Calculated properties

Task: estimate the DFT-r2SCAN result for Ga3AuRu2 [P4/mmm, No. 123] (remark: metallic, and in good metals electrons carry most of the heat).
Answer: Pugh's ratio B/G 3.21, compressional wave velocity 4.66 km/s, sound velocity vT (shear mode) 2.19 km/s, Debye sound velocity vD 2.46 km/s, characteristic Debye temperature Θ 301 K and theoretical minimum κL 0.85 W m⁻¹ K⁻¹

Task: estimate the DFT-r2SCAN result for ordered Ta0.25Nb0.75Mo2 [Immm, No. 71].
Answer: average Bader charge of Ta 0.52 e, average Bader charge of Nb 0.63 e and average Bader charge of Mo -0.30 e

Q: What does DFT-r2SCAN give for RhLa8Sb2 [C2/m, No. 12]?
A: The net magnetization is 0.00 μB per atom.

Q: What does r²SCAN+rVV10 give for C14H12Br2CoO6 [C2/c]?
A: The saturation magnetisation μ_0M_s is 0.093 T.

Q: What does DFT-HSE06 give for AlMgON [Pca21, No. 29]?
A: The calculated bandgap is 4.33 eV.

Task: estimate the DFT-r2SCAN result for Al4Au3PtCa2 [P-4m2, No. 115].
Answer: formation energy -0.78 eV per atom

Task: estimate the r²SCAN+U shifted to the HSE06 gap result for CsFePO4·6H2O [P1, No. 1].
Answer: threshold energy for direct absorption of 1 per micrometer 6.12 eV, calculated excess of the optical onset over the energy gap 2.28 eV, threshold energy for direct absorption of 10 per micrometer 7.36 eV, optical absorption coefficient for vertical transitions at a wavelength of 589 nm 0.00 per μm and ideal solar cell efficiency for a 0.5 μm thick absorber with direct absorption only 0.0 %

Task: estimate the DFT-r2SCAN result for delta-yttrium sulfide.
Answer: electron band mass 0.82 m_e